Calculated properties

With SG4, we obtain for the (001) surface of Y2Se3 (Fddd) (12.1 Å film) an E_vac − E_VBM of 5.10 eV.
Calculations on tetragonal Al2ZrSi (I4/mmm, No. 139) with MS-PBEl yield a heat of formation of -0.45 eV atom⁻¹.
Calculations on neutral V(Mg) in trigonal MgCaGe (P31m, No. 157) (27 atoms per supercell) with DFT-r2SCAN yield an average outward breathing displacement of the defect's nearest neighbours of -0.023 Å and a largest host-atom relaxation distance of 0.207 Å.
With DFT-HSE06, we obtain for hexagonal In2Mg3Ba3Ge (P-62m, No. 189) a cell volume per atom of 32.9 Å3/atom.
With PET-OMat-S (machine-learned potential), we obtain for Co(Nb) in monoclinic NbTe4 (C2/c, No. 15) (sublattice concentration 1/6) a ΔE_sub of 2.56 eV.
Calculations on tetragonal GaIn2Co4Ru (I4mm, No. 107) with DFT-PBEsol yield a density ρ of 9.985 g/cc, a ⟨dNN⟩ of 2.550 Å, a lattice parameter along the a axis of 4.149 Å, a unit-cell parameter c of 24.58 Å, a mean nearest-neighbour (NN) distance of gallium for a coordination number of 12 of 2.687 Å and a mean nearest-neighbour (NN) distance of indium for a coordination number of 12 of 2.729 Å.
With PET-MAD-S 1.6 (machine-learned potential), we obtain for a (11-20)-oriented trigonal Cu2CaSrP2 surface (P-3m1, No. 164) (slab thickness = 8.0 Å) an E_surf of 1.13 J/m^2.
With DFT-r2SCAN, we obtain for Be substituting for B in In2AlBSb4 (Pmm2) (1 in 4) (remark: doubtful) a ΔE_sub of -1.57 eV.
Calculations on neutral V(Ge) in trigonal Al3CrLa3Ge2 (P31m, No. 157) (27-atom cell, chemical potentials of the pure elements) with AM05 (remark: doubtful: it includes the strain energy of another functional's geometry) yield a defect formation energy of 2.36 eV.
Calculations on Sr substituting for Mg in Ca2MgRuO6 (C2/m) (1 in 4) with PBEsol+DMFT yield a max. long-lived d moment (PM state) of 1.717 μB and a largest equal-time local magnetic moment of any d shell of 2.248 μB.
Calculations on a (110)-oriented tetragonal Ga3RhSc4 surface (P4/mmm, No. 123) (slab thickness = 7.0 Å) with DFT-r2SCAN yield an E_surf of 1.37 J/m^2.
Calculations on Ge substituting for Al (site 2 of 2) in HgAl2S4 (I-4) (1 in 16) with PBEsol+D3(BJ) yield a net spin magnetisation per cell of 0.999 μB and a maximum local spin moment of 0.185 μB.
Calculations on the (101) surface of Sr2Cu (I4/mcm) (12.9 Å film) with mBEEF yield a near-Fermi-level density of states (DOS, window half-width ≈ 0.2 eV) of 0.750 states/eV per atom.
With DFT-HSE06, we obtain for a (100)-oriented tetragonal AlGaBa surface (P4/nmm, No. 129) (slab thickness = 4.4 Å) a calculated direct gap Eg,dir of 0.490 eV.
Calculations on a (001)-oriented monoclinic Co2Ir surface (C2/m, No. 12) (slab thickness = 11.6 Å) with DFT-PBEsol yield an E_surf of 2.73 J/m^2.
Calculations on tetragonal In6Ir4Sr (I-42m, No. 121) with DFT-PBEsol yield a cell volume per atom of 21.8 Å3/atom.
With r2SCAN+SOC, we obtain for the (100) surface of YRh2Ga2 (P4/nmm) (6.3 Å film) a work function of 4.25 eV.
With optB88-vdW, we obtain for a neutral Se vacancy (site 4 of 4) in Mg2Pb5Se7 (P-1) (28-atom cell, from the pure elements) (remark: doubtful: it includes the strain energy of another functional's geometry) a defect formation energy of 2.57 eV.
Calculations on neutral V(Se) (next to 3 Sn) in hexagonal ZnSnSe2 (P6_3mc, No. 186) (32-atom cell, chemical potentials of the pure elements) with PET-MAD-S 1.6+D3(BJ) (machine-learned potential) yield a defect formation energy of 2.06 eV.
With PET-OMat-S (machine-learned potential), we obtain for tetragonal ZnPd2LaMg (I-4m2, No. 119) a cell volume per atom of 20.7 Å3/atom.
With DFT-PBEsol, we obtain for a (11-20)-oriented rhombohedral PbPdF6 surface (R-3m, No. 166) (slab thickness = 11.0 Å) an E_surf of 0.14 J/m^2.
Calculations on orthorhombic AlRu2LaO6 (Pmn2_1, No. 31) with DFT-PBEsol yield a heat of formation of -1.93 eV atom⁻¹.
Calculations on ZnIn7 (Fm-3m) with r2SCAN+rVV10 (remark: doubtful) yield a near-Fermi-level density of states (DOS, window half-width ≈ 0.4 eV) of 0.498 states/eV per atom.
With DFT (LDA), we obtain for Cd2B2O5 (P-1) a calculated largest energy gap near the Fermi level of 2.404 eV and a calculated highest occupied to lowest unoccupied eigenvalue gap of 2.404 eV.